First-principles data

1. hexagonal GaN (gallium mononitride) (space group P6$_3$mc), struck N lattice atom, wurtzite structure, bonded to 4 Ga, 192-atom cell at 0 K, kicked about 3° off [000-1], 3° from pointing at a bonded neighbour, on a line that passes 0.1 Å from the Ga atom 1.9 Å ahead: r2SCAN molecular dynamics (remark: the pseudopotentials are a few % off in the closest collision) greatest kinetic energy of any other atom (after a recoil of 67.5 eV) 32.1 eV, greatest kinetic energy of any other atom (after a recoil of 74 eV) 35.5 eV